First-principles data

La5Ir2O12 (space group C2/m) / r²SCAN / net magnetization: 0.00 μB per atom